First-principles data

Task: estimate the r²SCAN+rVV10 result for C14H28N12O10 (space group P-1).
Answer: energy offset between the first and second valence bands 0.01 eV